Simulation summary

| Compound | Space group | Functional | Heat of formation [eV per atom] |
|---|---|---|---|
| Pb₂MgSnTe₄ | P2/m, monoclinic | DFT (PBEsol) | -0.45 |
| Y2Ag3 | I4/mmm | DFT (PBEsol) | -0.33 |
| Mg₂AgInS₄ | I-42m, tetragonal | DFT (r2SCAN) | -1.13 |
| SrCa2As2 | P-3m1 | DFT (r2SCAN) | -1.40 |